Calculated properties

HSE run on carbon dioxide (P4_2/mnm), initialized in the P41212 phase finished: calculated band gap = 8.43 eV
HISS+SOC run on NbW7 (P4/mmm), at a pressure of 8 GPa finished: calculated band gap = 0.00 eV
optB88-vdW run on LaIrCoO6 (P312), at a pressure of 2 GPa finished: calculated band gap = 0.00 eV
PBEsol+DMFT run on VPd5 (Cmmm) finished: calculated band gap = 0.00 eV
HSE12 run on chlorotrifluoromethane (Cmc2_1), at a pressure of 4 GPa finished: calculated band gap = 9.29 eV
r²SCAN-L run on Mg2Hf2SbAs (Cmcm) finished: calculated band gap = 0.00 eV
HSE run on MoRh4Cu (I422) finished: calculated band gap = 0.00 eV
GGA-PBEsol run on Co2NiCu (P2_1/m), uniaxial strain ε = -1.5% along [100] finished: calculated band gap = 0.00 eV
TM run on CeSeF (P6_3/mmc) finished: calculated band gap = 0.00 eV
HSE run on VSn (P2_13) finished: calculated band gap = 0.00 eV
r²SCAN+D4 run on C6H16ClN (P31c), at a pressure of 0.5 GPa finished: calculated band gap = 6.41 eV
GW (G0W0@PBEsol) run on B1 rubidium fluoride, uniaxial strain ∥ [110]: +2%, transverse dimensions constant finished: calculated band gap = 8.97 eV [expt.: unstrained RbF (Fm-3m): band gap = 10.0 eV (approximate value)]